Calculations on L12 MgAg3 (-2.4% biaxial strain in the (001) plane) with EAM (force field) yield a strain energy of 4.095 meV atom⁻¹ and a ⟨σ∥⟩ (tension positive) of -1.713 GPa.
Calculations on HfSiC2 (P3m1) (+1.6% biaxial strain in the (0001) plane, other dimensions held) with revPBE yield a harmonic average of the effective mass of holes over crystal directions of 1.639 m_e, a strain energy of 7.286 meV atom⁻¹ and a ⟨σ∥⟩ (tension positive) of 5.299 GPa.